First-principles data

PBE+D3(BJ) run on trigonal S3SeSnW (P3m1), ε_biax = +1% in the (0001) plane finished: V/N = 20 Å³/atom
r²SCAN run on tetragonal O6RuSr2Zr (P4/mmm), P = 10 GPa finished: V/N = 13 Å³/atom
WC run on HfNb3O8 (Pmm2) (remark: doubtful) finished: DOS within ~0.4 eV of EF = 0.747 states/eV per atom
GGA-PBEsol run on trigonal CN2Ti3 (P-3m1) finished: DOS within ~0.2 eV of EF = 0.371 states/eV per atom